With transition-state theory on r2SCAN+rVV10, we obtain for H2O adsorbed on a full inhibitor layer of 1-octanethiol (bound by OctSH + OH* → C8H17S* + H2O; 4.2 per nm²) on amorphous HfO₂ with 6.7 OH/nm² (1.19 nm² cell, gas at 10 Pa) (remark: this method missed its lab check on layers' densities and losses; one patch of a glass that a learned potential made) a base-10 logarithm of the equilibrium fractional coverage of the intact adsorbate at 250 °C, without reactions of -1.9.
Calculations on the reaction [C4H9S]* + SiH2(NEt2)2 → NEt2* + [C4H9S]SiH2(NEt2) (SiH2(NEt2)2 = bis(diethylamino)silane) at a full inhibitor layer of butanethiol (bound by BuSH → C4H9S* + ½ H2; 6.1 per nm²) on bare Cu(111) (1.48 nm² cell, gas at 10 Pa) with transition-state theory on optB88-vdW//r2SCAN+rVV10 (remark: not checked against measurements; a surface atom is drawn up, over an unknown barrier; from a constrained structure, not a true saddle; with estimated vibrations) yield a log10 of the rate constant from the adsorbed state in s⁻¹ at 250 °C of -16.4.
With transition-state theory on optB88-vdW//r2SCAN+rVV10, we obtain for the reaction [C7H7N]H* + Hf(NMe2)4 → [C7H7N]Hf(NMe2)3* + HNMe2 (Hf(NMe2)4 = tetrakis(dimethylamido)hafnium) at a full inhibitor layer of p-toluidine (bound by toluidine → C7H8N* + ½ H2; 1.9 per nm²) on bare Ru(0001) (1.57 nm² cell, gas at 10 Pa) (remark: not checked against measurements; with estimated vibrations) an activation energy of the reaction from the adsorbed state, from the local Arrhenius slope at 250 °C of 0.76 eV, a log10 of the rate constant from the adsorbed state in s⁻¹ at 250 °C of 1.3, a log10 kr (reverse reaction, kr in s⁻¹) at 250 °C of 7.7 and a decadic logarithm of the reaction probability per incident molecule at 250 °C of -9.2.
Calculations on the reaction [C4H9S]* + MoO2Cl2 → Cl* + [C4H9S]MoO2Cl* at a full inhibitor layer of butanethiol (bound by BuSH → C4H9S* + ½ H2; 6.1 per nm²) on bare W(110) (1.48 nm² cell) with optB88-vdW//r2SCAN+rVV10 (remark: not checked against measurements; the top may be a constrained point on the way into the layer) yield a ΔE‡ relative to the separated reactants of 1.78 eV.
Calculations on the reaction Mo(CO)6 → Mo(CO)5* + CO on low-cristobalite SiO₂(101) carrying 4.9 surface-bound OCH₃ species per nm² (1.63 nm² cell) with HSE06-D3(BJ)//r2SCAN+rVV10 (remark: r2SCAN+rVV10 missed its lab check on barriers) yield a ΔE‡ relative to the separated reactants of 0.89 eV.
Calculations on H2O adsorbed on a full inhibitor layer of acetylacetone (enol) (bound by Hacac → C5H7O2* + H*; 2.6 per nm²) on bare C54-TiSi2(001) (1.57 nm² cell) with r2SCAN+rVV10 (remark: includes a rearrangement of the surface; the slab has a lower form) yield a Δμz of the cell on adsorption, with z along the outward normal and positive meaning positive end outward of -0.01 e Å, a change in work function upon adsorption of 0.01 eV, a shift in the adsorption energy due to zero-point vibrations of 0.08 eV and a harmonic entropy change of adsorption, ΔS_ads(250 °C, 1 bar) of -161 J/(mol K).
With transition-state theory on optB88-vdW//r2SCAN+rVV10, we obtain for the reaction MoCl5 → MoCl4* + Cl* at a full inhibitor layer of acetic acid (bound by AcOH + OH* → C2H3O2* + H2O; 3.4 per nm²), less one molecule per cell, on amorphous WO3 with 4.1 OH per nm² (a model of tungsten's native oxide) (1.46 nm² cell, gas at 10 Pa) (remark: not checked against measurements; a higher saddle may lie on the way; an unconfirmed saddle; one patch of a glass that a learned potential made; with estimated vibrations) an activation energy of the reaction from the adsorbed state, from the local Arrhenius slope at 400 °C of 0.55 eV, a log10 of the rate constant from the adsorbed state in s⁻¹ at 400 °C of 8.4, a log10 kr (reverse reaction, kr in s⁻¹) at 400 °C of 6.8 and a log₁₀ of the forward reaction rate per surface site (s⁻¹) at 400 °C, back reaction ignored of 3.0.
With RPBE//r2SCAN+rVV10, we obtain for the reaction C4H10N* + H2 → BuNH2 + H* at a full inhibitor layer of butylamine (bound by BuNH2 → C4H10N* + ½ H2; 5.9 per nm²) on clean Mo(110) surface (1.54 nm² cell) (remark: r2SCAN+rVV10 missed its lab check on layers' densities and losses) a reaction energy from the separated reactants to the adsorbed products of -0.13 eV, a reaction energy from the separated reactants to the separated products of -1.03 eV and a reaction energy for desorption of the gaseous product of -0.89 eV.